r²SCAN gives La2Al2GeS8 [Cmc21] a largest shear thickness coupling k2 of 3.6 %, a largest clamped film e31f of 0.34 C/m² and a largest harvesting figure of 0.9 GPa.

r²SCAN gives Ba₃MgTaNbO₉ [P3m1] a largest shear thickness coupling k2 of 0.7 %, a largest clamped film e31f of 0.40 C/m² and a largest harvesting figure of 0.52 GPa.

r²SCAN+rVV10 and r²SCAN gives ordered W₀.₇₅Mo₀.₂₅TeSe [P3m1] a largest shear thickness coupling k2 of 0.0 %, a largest clamped film e31f of 0.06 C/m² and a largest harvesting figure of 0.02 GPa.

r²SCAN+rVV10 and r²SCAN predicts that BiSbTeSe₂ [R3m] has a largest shear thickness coupling k2 of 1.8 %, a largest clamped film e31f of 0.59 C/m² and a largest harvesting figure of 0.41 GPa.

r²SCAN predicts that TaCoGe [F4̄3m] has a largest shear thickness coupling k2 of 0.2 %, a largest clamped film e31f of 0.27 C/m² and a largest harvesting figure of 0.3 GPa.

r²SCAN+rVV10 and r²SCAN predicts that In₂S₅ [Cc] has a largest shear thickness coupling k2 of 38.8 %, a largest clamped film e31f of 2.23 C/m² and a largest harvesting figure of 11.6 GPa.

r²SCAN+U and HSE06 gives InCr(BF4)F2 [P1] a largest shear thickness coupling k2 of 14.9 %, a largest clamped film e31f of 0.47 C/m² and a largest harvesting figure of 3.2 GPa.

r²SCAN and HSE06 predicts that BaBiRuO6 [P312] has a largest shear thickness coupling k2 of 2.3 %, a largest clamped film e31f of 0.56 C/m² and a largest harvesting figure of 1.9 GPa.

r²SCAN+rVV10 and r²SCAN predicts that ordered Mg₀.₅Zn₀.₅Te [Pmn2₁] has a largest shear thickness coupling k2 of 0.5 %, a largest clamped film e31f of 0.12 C/m² and a largest harvesting figure of 0.19 GPa.

r²SCAN+U and HSE06 gives V2OF5 [P1] a largest shear thickness coupling k2 of 2.3 %, a largest clamped film e31f of 0.37 C/m² and a largest harvesting figure of 2.2 GPa.

r²SCAN+rVV10 and r²SCAN gives ZnInAlSe₄ [I4̄] a largest shear thickness coupling k2 of 1.1 %, a largest clamped film e31f of 0.19 C/m² and a largest harvesting figure of 0.42 GPa.

r²SCAN predicts that ordered Ga₀.₇₅Al₀.₂₅P [I4̄2m] has a largest shear thickness coupling k2 of 0.2 %, a largest clamped film e31f of 0.10 C/m² and a largest harvesting figure of 0.1 GPa.

r²SCAN+U and HSE06 predicts that AgNi2RuO6 [R3] has a largest shear thickness coupling k2 of 1.0 %, a largest clamped film e31f of 0.62 C/m² and a largest harvesting figure of 1.6 GPa.

r²SCAN predicts that CuSc₅Se₈ [F4̄3m] has a largest shear thickness coupling k2 of 0.0 %, a largest clamped film e31f of 0.04 C/m² and a largest harvesting figure of 0.01 GPa.

r²SCAN gives Sc₂VO₄(AsO₄) [I4̄m2] a largest shear thickness coupling k2 of 0.3 %, a largest clamped film e31f of 0.34 C/m² and a largest harvesting figure of 0.63 GPa.

r²SCAN+U and PBEsol+U gives BiNiRhO₆ [P4₂nm] a largest shear thickness coupling k2 of 1.7 %, a largest clamped film e31f of 0.96 C/m² and a largest harvesting figure of 3.0 GPa.

r²SCAN+rVV10 and r²SCAN predicts that TiP₂S₆ [R3] has a largest shear thickness coupling k2 of 0.2 %, a largest clamped film e31f of 0.08 C/m² and a largest harvesting figure of 0.06 GPa.

r²SCAN+rVV10 and r²SCAN gives ZrGeTe₃Se [Cmc2₁] a largest shear thickness coupling k2 of 2.4 %, a largest clamped film e31f of 0.23 C/m² and a largest harvesting figure of 0.38 GPa.

r²SCAN predicts that Zr₂Pt₂GaSb [I4̄2d] has a largest shear thickness coupling k2 of 0.3 %, a largest clamped film e31f of 0.22 C/m² and a largest harvesting figure of 0.27 GPa.

r²SCAN gives GaAlN2 [Pmc21] a largest shear thickness coupling k2 of 3.2 %, a largest clamped film e31f of 0.75 C/m² and a largest harvesting figure of 6.3 GPa.

r²SCAN gives Zn₄B₆O₁₃ [I4̄3m] a largest shear thickness coupling k2 of 0.4 %, a largest clamped film e31f of 0.17 C/m² and a largest harvesting figure of 0.5 GPa.

r²SCAN+rVV10 and r²SCAN predicts that Au₂(SeO₃)₂(SeO₄) [Cmc2₁] has a largest shear thickness coupling k2 of 9.8 %, a largest clamped film e31f of 0.25 C/m² and a largest harvesting figure of 0.88 GPa.

r²SCAN+U and HSE06 gives YScCr2O6 [R3] a largest shear thickness coupling k2 of 9.6 %, a largest clamped film e31f of 0.97 C/m² and a largest harvesting figure of 6.7 GPa.

r²SCAN gives Ba₅Re₃O₁₅Cl [P6₃cm] a largest shear thickness coupling k2 of 2.1 %, a largest clamped film e31f of 0.31 C/m² and a largest harvesting figure of 0.98 GPa.

r²SCAN gives TaN [I4₁md] a largest shear thickness coupling k2 of 1.1 %, a largest clamped film e31f of 0.88 C/m² and a largest harvesting figure of 4.5 GPa.

r²SCAN+rVV10 and r²SCAN predicts that zinc-blende GaSb [F-43m] has a largest shear thickness coupling k2 of 0.8 %, a largest clamped film e31f of 0.22 C/m² and a largest harvesting figure of 0.4 GPa.

r²SCAN predicts that 4H-AlN has a largest shear thickness coupling k2 of 2.8 %, a largest clamped film e31f of 0.64 C/m² and a largest harvesting figure of 5.2 GPa.

r²SCAN predicts that Ca₂LaSbO₆ [Pc] has a largest shear thickness coupling k2 of 0.9 %, a largest clamped film e31f of 0.59 C/m² and a largest harvesting figure of 1.9 GPa.

r²SCAN gives K2Pb2O3 [I213] a largest shear thickness coupling k2 of 0.0 %, a largest clamped film e31f of 0.02 C/m² and a largest harvesting figure of 0 GPa.

r²SCAN+U and HSE06 gives ZnNiFe₄O₈ [R3m] a largest shear thickness coupling k2 of 0.2 %, a largest clamped film e31f of 0.21 C/m² and a largest harvesting figure of 0.32 GPa.

r²SCAN predicts that Zr₂Pt₂GaBi [I4̄2d] has a largest shear thickness coupling k2 of 0.1 %, a largest clamped film e31f of 0.09 C/m² and a largest harvesting figure of 0.04 GPa.

r²SCAN predicts that lisiguangite (BiCuPtS₃) has a largest shear thickness coupling k2 of 0.1 %, a largest clamped film e31f of 0.19 C/m² and a largest harvesting figure of 0.15 GPa.